First-principles data

scalar-relativistic Hartree-Fock run on isolated neutral B–As atom pair, lowest electronic state found, relative to the separate atoms (remark: not checked against measurements) finished: interaction energy (0.8 Å apart) = 76.76 eV, interaction energy (0.9 Å apart) = 49.84 eV, interaction energy (1 Å apart) = 32.45 eV, interaction energy (1.1 Å apart) = 20.67 eV, interaction energy (1.2 Å apart) = 12.66 eV, interaction energy (1.3 Å apart) = 7.377 eV
scalar-relativistic PBE0 run on an isolated pair of neutral Sn and Hf atoms, lowest electronic state found, relative to the separate atoms (remark: not checked against measurements; lacks spin-orbit coupling, which matters here) finished: interaction energy (1.1 Å apart) = 176.9 eV, interaction energy (1.2 Å apart) = 116.9 eV, interaction energy (1.3 Å apart) = 77.68 eV, interaction energy (1.4 Å apart) = 51.51 eV, interaction energy (1.5 Å apart) = 34.12 eV, interaction energy (1.6 Å apart) = 22.28 eV
scalar-relativistic CCSD(T) run on an isolated pair of neutral S and Fe atoms, lowest electronic state found, relative to the separate atoms (remark: not checked against measurements) finished: interaction energy (1.1 Å apart) = 35.86 eV, interaction energy (1.2 Å apart) = 22.14 eV, interaction energy (1.3 Å apart) = 13.16 eV, interaction energy (1.4 Å apart) = 7.120 eV, interaction energy (1.5 Å apart) = 3.105 eV, interaction energy (1.6 Å apart) = 0.136 eV
scalar-relativistic LDA run on an isolated pair of neutral C and W atoms, lowest electronic state found, relative to the separate atoms (remark: not checked against measurements; lacks spin-orbit coupling, which matters here) finished: interaction energy (1.4 Å apart) = -3.595 eV, interaction energy (1.5 Å apart) = -5.766 eV
scalar-relativistic Hartree-Fock run on an isolated pair of neutral H and Ba atoms, lowest electronic state found, relative to the separate atoms (remark: not checked against measurements) finished: interaction energy (0.05 Å apart) = 10383.6 eV, interaction energy (0.07 Å apart) = 6480.4 eV, interaction energy (0.1 Å apart) = 3763.5 eV, interaction energy (0.125 Å apart) = 2615.7 eV, interaction energy (0.15 Å apart) = 1923.2 eV, interaction energy (0.2 Å apart) = 1157.3 eV
scalar-relativistic MP2 run on isolated neutral Y–Bi atom pair, lowest electronic state found, relative to the separate atoms (remark: not checked against measurements; lacks spin-orbit coupling, which matters here) finished: interaction energy (1.1 Å apart) = 198.0 eV, interaction energy (1.2 Å apart) = 134.1 eV, interaction energy (1.3 Å apart) = 92.21 eV, interaction energy (1.4 Å apart) = 63.54 eV, interaction energy (1.5 Å apart) = 43.73 eV, interaction energy (1.6 Å apart) = 29.65 eV
scalar-relativistic r2SCAN run on isolated neutral Ru–Bi atom pair, lowest electronic state found, relative to the separate atoms (remark: not checked against measurements) finished: interaction energy (0.9 Å apart) = 489.6 eV, interaction energy (1 Å apart) = 311.8 eV, interaction energy (1.1 Å apart) = 203.0 eV
scalar-relativistic LDA run on isolated neutral S–Te atom pair, lowest electronic state found, relative to the separate atoms (remark: not checked against measurements) finished: interaction energy (1.3 Å apart) = 40.61 eV, interaction energy (1.4 Å apart) = 25.06 eV, interaction energy (1.5 Å apart) = 14.28 eV, interaction energy (1.6 Å apart) = 6.965 eV, interaction energy (1.8 Å apart) = -1.016 eV, interaction energy (2 Å apart) = -4.079 eV
scalar-relativistic MP2 run on isolated neutral H–Ar atom pair, lowest electronic state found, relative to the separate atoms (remark: not checked against measurements) finished: interaction energy (0.25 Å apart) = 313.5 eV, interaction energy (0.3 Å apart) = 224.4 eV, interaction energy (0.35 Å apart) = 165.1 eV, interaction energy (0.4 Å apart) = 122.9 eV, interaction energy (0.45 Å apart) = 92.10 eV, interaction energy (0.5 Å apart) = 69.34 eV
scalar-relativistic r2SCAN run on isolated neutral H–Cr atom pair, lowest electronic state found, relative to the separate atoms (remark: not checked against measurements) finished: interaction energy (1.2 Å apart) = -0.261 eV, interaction energy (1.3 Å apart) = -1.233 eV
scalar-relativistic r2SCAN run on isolated neutral Kr–Te atom pair, lowest electronic state found, relative to the separate atoms (remark: not checked against measurements) finished: interaction energy (0.7 Å apart) = 948.0 eV, interaction energy (0.8 Å apart) = 577.7 eV, interaction energy (0.9 Å apart) = 361.4 eV, interaction energy (1 Å apart) = 235.5 eV, interaction energy (1.1 Å apart) = 158.7 eV, interaction energy (1.2 Å apart) = 109.0 eV
scalar-relativistic MP2 run on isolated neutral Si–Ge atom pair, lowest electronic state found, relative to the separate atoms (remark: not checked against measurements) finished: interaction energy (1.1 Å apart) = 43.34 eV, interaction energy (1.2 Å apart) = 28.17 eV, interaction energy (1.3 Å apart) = 17.84 eV, interaction energy (1.4 Å apart) = 10.69 eV, interaction energy (1.5 Å apart) = 5.758 eV, interaction energy (1.6 Å apart) = 2.425 eV
scalar-relativistic r2SCAN run on isolated neutral O–P atom pair, lowest electronic state found, relative to the separate atoms (remark: not checked against measurements) finished: interaction energy (0.8 Å apart) = 68.21 eV, interaction energy (0.9 Å apart) = 34.36 eV, interaction energy (1 Å apart) = 14.82 eV, interaction energy (1.1 Å apart) = 3.907 eV, interaction energy (1.2 Å apart) = -1.937 eV, interaction energy (1.3 Å apart) = -4.821 eV
scalar-relativistic PBE0 run on isolated neutral C–V atom pair, lowest electronic state found, relative to the separate atoms (remark: not checked against measurements) finished: interaction energy (0.35 Å apart) = 856.8 eV, interaction energy (0.4 Å apart) = 617.0 eV, interaction energy (0.45 Å apart) = 457.4 eV, interaction energy (0.5 Å apart) = 342.3 eV, interaction energy (0.6 Å apart) = 188.4 eV, interaction energy (0.7 Å apart) = 102.4 eV
scalar-relativistic r2SCAN run on isolated neutral Lu–Hf atom pair, lowest electronic state found, relative to the separate atoms (remark: not checked against measurements; lacks spin-orbit coupling, which matters here) finished: interaction energy (1.8 Å apart) = 5.244 eV, interaction energy (2 Å apart) = 1.292 eV, interaction energy (2.2 Å apart) = -0.469 eV, interaction energy (2.4 Å apart) = -1.285 eV
scalar-relativistic ωB97M-V run on an isolated pair of neutral Nb and Au atoms, lowest electronic state found, relative to the separate atoms (remark: not checked against measurements) finished: interaction energy (0.35 Å apart) = 10842.7 eV, interaction energy (0.4 Å apart) = 7456.0 eV, interaction energy (0.45 Å apart) = 5205.0 eV, interaction energy (0.5 Å apart) = 3696.4 eV, interaction energy (0.6 Å apart) = 2009.6 eV, interaction energy (0.7 Å apart) = 1168.6 eV
scalar-relativistic Hartree-Fock run on an isolated pair of neutral Ar and Ca atoms, lowest electronic state found, relative to the separate atoms (remark: not checked against measurements) finished: interaction energy (3 Å apart) = 0.453 eV, interaction energy (3.25 Å apart) = 0.317 eV, interaction energy (3.5 Å apart) = 0.219 eV, interaction energy (3.75 Å apart) = 0.148 eV, interaction energy (4 Å apart) = 0.098 eV
scalar-relativistic Hartree-Fock run on an isolated pair of neutral Ru and W atoms, lowest electronic state found, relative to the separate atoms (remark: not checked against measurements) finished: interaction energy (0.8 Å apart) = 641.5 eV, interaction energy (0.9 Å apart) = 377.2 eV, interaction energy (1 Å apart) = 224.7 eV
scalar-relativistic LDA run on isolated neutral Li–Kr atom pair, lowest electronic state found, relative to the separate atoms (remark: not checked against measurements) finished: interaction energy (1.4 Å apart) = 7.409 eV, interaction energy (1.5 Å apart) = 4.983 eV, interaction energy (1.6 Å apart) = 3.325 eV, interaction energy (1.8 Å apart) = 1.450 eV, interaction energy (2 Å apart) = 0.616 eV, interaction energy (2.2 Å apart) = 0.256 eV
scalar-relativistic CCSD(T) run on an isolated pair of neutral Si and S atoms, lowest electronic state found, relative to the separate atoms (remark: not checked against measurements) finished: interaction energy (1 Å apart) = 60.65 eV, interaction energy (1.1 Å apart) = 39.09 eV, interaction energy (1.2 Å apart) = 23.25 eV, interaction energy (1.3 Å apart) = 12.09 eV, interaction energy (1.4 Å apart) = 4.592 eV, interaction energy (1.5 Å apart) = -0.244 eV
scalar-relativistic PBE0 run on isolated neutral Sc–Ti atom pair, lowest electronic state found, relative to the separate atoms (remark: not checked against measurements) finished: interaction energy (1.1 Å apart) = 45.27 eV, interaction energy (1.2 Å apart) = 28.53 eV, interaction energy (1.3 Å apart) = 17.38 eV, interaction energy (1.4 Å apart) = 10.11 eV, interaction energy (1.5 Å apart) = 5.505 eV, interaction energy (1.6 Å apart) = 2.719 eV
scalar-relativistic Hartree-Fock run on isolated neutral Nb–Sn atom pair, lowest electronic state found, relative to the separate atoms (remark: not checked against measurements) finished: interaction energy (0.8 Å apart) = 600.6 eV, interaction energy (0.9 Å apart) = 371.8 eV, interaction energy (1 Å apart) = 240.9 eV, interaction energy (1.1 Å apart) = 161.4 eV, interaction energy (1.2 Å apart) = 110.1 eV, interaction energy (1.3 Å apart) = 75.36 eV
scalar-relativistic MP2 run on isolated neutral Be–Mn atom pair, lowest electronic state found, relative to the separate atoms (remark: not checked against measurements) finished: interaction energy (2 Å apart) = 1.479 eV, interaction energy (2.2 Å apart) = 0.989 eV
scalar-relativistic PBE0 run on isolated neutral Kr–Ta atom pair, lowest electronic state found, relative to the separate atoms (remark: not checked against measurements; lacks spin-orbit coupling, which matters here) finished: interaction energy (1.8 Å apart) = 9.191 eV, interaction energy (2 Å apart) = 4.126 eV, interaction energy (2.2 Å apart) = 1.861 eV, interaction energy (2.4 Å apart) = 0.880 eV, interaction energy (2.6 Å apart) = 0.456 eV, interaction energy (2.8 Å apart) = 0.259 eV
scalar-relativistic Hartree-Fock run on isolated neutral Ca–V atom pair, lowest electronic state found, relative to the separate atoms (remark: not checked against measurements) finished: interaction energy (1.1 Å apart) = 55.87 eV, interaction energy (1.2 Å apart) = 38.52 eV, interaction energy (1.3 Å apart) = 26.91 eV, interaction energy (1.4 Å apart) = 19.04 eV, interaction energy (1.5 Å apart) = 13.69 eV, interaction energy (1.6 Å apart) = 10.08 eV
scalar-relativistic ωB97M-V run on an isolated pair of neutral H and Ta atoms, lowest electronic state found, relative to the separate atoms (remark: not checked against measurements; lacks spin-orbit coupling, which matters here) finished: interaction energy (0.45 Å apart) = 173.9 eV, interaction energy (0.5 Å apart) = 128.4 eV, interaction energy (0.6 Å apart) = 72.03 eV, interaction energy (0.7 Å apart) = 41.87 eV, interaction energy (0.8 Å apart) = 24.81 eV, interaction energy (0.9 Å apart) = 14.64 eV
scalar-relativistic LDA run on system of two uncharged Tc atoms in free space, lowest electronic state found, relative to the separate atoms (remark: not checked against measurements) finished: interaction energy (1.3 Å apart) = 30.14 eV, interaction energy (1.4 Å apart) = 13.71 eV, interaction energy (1.5 Å apart) = 3.876 eV, interaction energy (1.6 Å apart) = -1.762 eV, interaction energy (1.8 Å apart) = -6.186 eV, interaction energy (2 Å apart) = -6.448 eV
scalar-relativistic ωB97M-V run on an isolated pair of neutral B and In atoms, lowest electronic state found, relative to the separate atoms (remark: not checked against measurements) finished: interaction energy (0.125 Å apart) = 11138.5 eV, interaction energy (0.15 Å apart) = 8113.8 eV, interaction energy (0.2 Å apart) = 4795.4 eV, interaction energy (0.25 Å apart) = 3025.6 eV, interaction energy (0.3 Å apart) = 1988.2 eV, interaction energy (0.35 Å apart) = 1361.6 eV
scalar-relativistic r2SCAN run on isolated neutral Ne–Rh atom pair, lowest electronic state found, relative to the separate atoms (remark: not checked against measurements) finished: interaction energy (0.2 Å apart) = 8432.5 eV, interaction energy (0.25 Å apart) = 5200.0 eV, interaction energy (0.3 Å apart) = 3385.6 eV, interaction energy (0.35 Å apart) = 2322.0 eV, interaction energy (0.4 Å apart) = 1662.5 eV, interaction energy (0.45 Å apart) = 1218.0 eV
scalar-relativistic r2SCAN run on an isolated pair of neutral Al and Mn atoms, lowest electronic state found, relative to the separate atoms (remark: not checked against measurements) finished: interaction energy (1 Å apart) = 60.70 eV, interaction energy (1.1 Å apart) = 38.26 eV, interaction energy (1.2 Å apart) = 24.59 eV, interaction energy (1.3 Å apart) = 15.77 eV, interaction energy (1.4 Å apart) = 10.17 eV, interaction energy (1.5 Å apart) = 6.473 eV
scalar-relativistic ωB97M-V run on isolated neutral Mg–W atom pair, lowest electronic state found, relative to the separate atoms (remark: not checked against measurements) finished: interaction energy (0.25 Å apart) = 8436.3 eV, interaction energy (0.3 Å apart) = 5356.7 eV, interaction energy (0.35 Å apart) = 3569.4 eV, interaction energy (0.4 Å apart) = 2480.3 eV, interaction energy (0.45 Å apart) = 1773.8 eV, interaction energy (0.5 Å apart) = 1288.4 eV
scalar-relativistic PBE0 run on an isolated pair of neutral In and Pt atoms, lowest electronic state found, relative to the separate atoms (remark: not checked against measurements) finished: interaction energy (0.4 Å apart) = 8372.0 eV, interaction energy (0.45 Å apart) = 5820.3 eV, interaction energy (0.5 Å apart) = 4178.5 eV, interaction energy (0.6 Å apart) = 2309.7 eV, interaction energy (0.7 Å apart) = 1327.0 eV, interaction energy (0.8 Å apart) = 781.7 eV